Simulation summary

| Formula | Case | Method | Remark | Specific resistance of one spin channel alone (spin up) [fΩ m²] | Specific resistance of one spin channel alone (spin down) [fΩ m²] |
|---|---|---|---|---|---|
| NiAl bicrystal (CsCl structure type) with Ni atoms replaced by Co at its Σ9 (221)[1-10] symmetric tilt boundary | solute coverage 1.35 atoms/nm² | PBEsol + Landauer transport | the same calculation in r2SCAN missed its lab check on pure metals' clean boundaries; a lower structure may exist; the solute hardly binds there; the solute's site lies off the boundary plane; what a magnetic solute adds depends strongly on the functional; the functionals differ on the solute's moment; may not be converged; its magnetic state is unsure | 2.12 | 2.12 |
| substitutional Co (Si site) at the (011) twin boundary of NiSi in the MnP structure | solute coverage 1.51 atoms/nm² | PBEsol + Landauer transport | the same calculation in r2SCAN missed its lab check on pure metals' clean boundaries; the solute hardly binds there; the solute's site lies off the boundary plane; what a magnetic solute adds depends strongly on the functional; may not be converged | 4.73 | 4.39 |
| Co in the Cu (fcc) Σ27 (115)[1-10] symmetric tilt grain boundary | on Cu sites, solute coverage 1.0 atoms/nm² | LDA + Landauer transport | the same calculation in r2SCAN missed its lab check on pure metals' clean boundaries; may depend on the cell's size; the solute hardly binds there; the solute's site lies off the boundary plane; what a magnetic solute adds depends strongly on the functional; may not be converged; the boundary changed form in its last relaxation | 0.253 | 0.589 |
| Co substituted on the Al site at the Al3Sc (L1₂) Σ3 (112)[1-10] symmetric tilt boundary | solute coverage 1.22 atoms/nm² | PBEsol + Landauer transport | the same calculation in r2SCAN missed its lab check on pure metals' clean boundaries; what a magnetic solute adds depends strongly on the functional; the functionals differ on the solute's moment; may not be converged; its magnetic state is unsure | 4.32 | 4.32 |
| Mn_Ru at the Σ5(210)[001] STGB in RuAl (CsCl structure) | solute coverage 2.51 atoms/nm² | LDA + Landauer transport | the same calculation in r2SCAN missed its lab check on pure metals' clean boundaries; what a magnetic solute adds depends strongly on the functional; may not be converged | 3.87 | 4.12 |